With r2SCAN+rVV10, we obtain for KOs2O6 (P-1) a shear modulus of elasticity of 63 GPa and a Young modulus of 157 GPa. Calculations on Mg2PtGe2 (C2/m) with r2SCAN meta-GGA yield a shear modulus of elasticity of 28 GPa and a Young modulus of 77 GPa. With r2SCAN+U, we obtain for Lu7ZrW8O32 (P1) a shear modulus of elasticity of 76 GPa and a Young modulus of 200 GPa. Calculations on Tb2Co2In (Cmmm) with r2SCAN meta-GGA yield a shear modulus of elasticity of 39 GPa and a Young modulus of 100 GPa. With r2SCAN meta-GGA, we obtain for SrGa2Se4 (Cccm) a shear modulus of elasticity of 21 GPa and a Young modulus of 51 GPa. Calculations on Ca3FeRhO6 (R-3c) with r2SCAN meta-GGA yield a shear modulus of elasticity of 68 GPa and a Young modulus of 174 GPa. With r2SCAN meta-GGA, we obtain for Pd5InSe (P4/mmm) a shear modulus of elasticity of 41 GPa and a Young modulus of 111 GPa. With r2SCAN meta-GGA, we obtain for La4Mg3Ag10 (Cmce) a shear modulus of elasticity of 23 GPa and a Young modulus of 61 GPa. With r2SCAN meta-GGA, we obtain for LaGaOSe2 (Pca2_1) a shear modulus of elasticity of 33 GPa and a Young modulus of 83 GPa. Calculations on Gd4N2S3 (C2/m) with r2SCAN meta-GGA yield a shear modulus of elasticity of 44 GPa and a Young modulus of 112 GPa. With r2SCAN+rVV10, we obtain for SnBrCl (Pnma) a shear modulus of elasticity of 11 GPa and a Young modulus of 28 GPa. With r2SCAN meta-GGA, we obtain for Li2ZnSnTe4 (I-42m) a shear modulus of elasticity of 13 GPa and a Young modulus of 34 GPa. Calculations on tricalcium disilicate (Ca3Si2O7) (P2_1/c) with r2SCAN meta-GGA yield a shear modulus of elasticity of 48 GPa and a Young modulus of 123 GPa. When RbF (Fm-3m) is measured, the shear modulus is 12.84 GPa (rock salt, 295 K, Hill average of single-crystal constants, ultrasonic pulse) and the Young's modulus is 33.35 GPa (NaCl structure, polycrystal, 298 K, Voigt-Reuss-Hill average of single-crystal constants, from single-crystal elastic constants). Calculations on rock-salt RbF (Fm-3m) with r2SCAN meta-GGA yield a shear modulus of elasticity of 14.1 GPa and a Young modulus of 36.7 GPa. With r2SCAN meta-GGA, we obtain for L12 Pt3Pb (Pm-3m) a shear modulus of elasticity of 47 GPa and a Young modulus of 129 GPa. With r2SCAN meta-GGA, we obtain for Ti7Co3 (P6_3mc) a shear modulus of elasticity of 32 GPa and a Young modulus of 88 GPa. With r2SCAN meta-GGA, we obtain for W5SiB18 (P3m1) a shear modulus of elasticity of 211 GPa and a Young modulus of 504 GPa. With r2SCAN+rVV10, we obtain for Pd2SnBi (Pmmn) a shear modulus of elasticity of 26 GPa and a Young modulus of 73 GPa. With r2SCAN+U, we obtain for Sr16Cu7MoO28 (P1) a shear modulus of elasticity of 48 GPa and a Young modulus of 124 GPa. With r2SCAN meta-GGA, we obtain for Na2Rh12Si7 (P-6) a shear modulus of elasticity of 68 GPa and a Young modulus of 182 GPa. Calculations on BaSn2P2 (R-3m) with r2SCAN+rVV10 yield a shear modulus of elasticity of 35 GPa and a Young modulus of 84 GPa. With r2SCAN+U, we obtain for TlSbF6 (R-3m) a shear modulus of elasticity of 8 GPa and a Young modulus of 20 GPa. With r2SCAN meta-GGA, we obtain for MnSi15N32 (R-3) a shear modulus of elasticity of 354 GPa and a Young modulus of 791 GPa. With r2SCAN meta-GGA, we obtain for Ti2Mn3Si (P6_3/mmc) a shear modulus of elasticity of 105 GPa and a Young modulus of 237 GPa.